{"compound": "polar orthorhombic ZrO2 (space group 29) with cation-site Lu at 6.25% and compensating O vacancies on 1.56% of the O sublattice", "system": "(001)-oriented film at +2% biaxial strain, single Zr30Lu2O63 special quasirandom structure", "method": "DFT-PBEsol", "remark": "not checked against measurements", "orientationally averaged static dielectric constant, clamped cell": 28.6, "low-frequency dielectric constant along the growth direction at constant strain": 29.7, "average high-frequency dielectric constant ε∞": 5.42, "clamped static relative permittivity along a (long axis)": 23.7, "κ along b (static, fixed strain)": 32.4, "static relative permittivity εr along the polar c-axis at constant strain": 29.7}